Calculated properties

crystal, symmetry, case, functional, remark, result
HfO2, "Pca21, No. 29", "(F_{O} + Ti_{Hf}) complex, charge +2, spin 1/2, on the O site with 3 Hf at a mean 2.10 Å, about C1 symmetry, nucleus: O with 3 Hf at 2.05 to 2.17 Å, 2.78 Å from the atom with the most spin", DD-PBE0 on HSE06 geometries, the electron may be partly the host's own, isotropic hyperfine interaction with the oxygen-17 nucleus -3.93 MHz; anisotropic ¹⁷O hyperfine coupling constant b (A∥ = a + 2b) -4.70 MHz; electric quadrupole interaction constant eQV_zz/h of O-17 1.06 MHz; Voronoi spin population of the atom 0.026 electrons
S/Ru(10-11) penetration TS, -, "S coverage 1.5 nm⁻², path between the lowest-energy surface site and the lowest-energy site at 2.15–4.3 Å depth", rev-vdW-DF2, the saddle leads to a state with a displaced host atom, smaller of the two sulfur normal-mode frequencies transverse to the reaction path with the host immobilized 282 cm^-1; vibrational wavenumber of S in the frozen host (upper of two modes normal to the path) 343 cm^-1
C2H4 adsorbed on Al/Cu-terminated θ-CuAl2(101), -, -, detailed balance with unit sticking on rev-vdW-DF2, this method missed its lab check on binding energies, log10 of the rate constant for desorption in s⁻¹ at 200 °C 11.4; log10 of the rate constant for desorption in s⁻¹ at 300 °C 12.2; log10 of the rate constant for desorption in s⁻¹ at 400 °C 12.8
wurtzite GaN, P63mc, "Ca on Ga's site next to interstitial Li, charge +1, spin 1/2, about Cs symmetry, nucleus: Ga with 4 N at 1.92 to 1.96 Å, 1.96 Å from the atom with the most spin, mean of 2 alike", PBEsol on HSE06 geometries, the isotropic part lacks core polarization, Fermi contact term for ⁶⁹Ga -58.9 MHz; dipolar hyperfine coupling T(⁶⁹Ga) (A∥ = A_iso + 2T) -1.77 MHz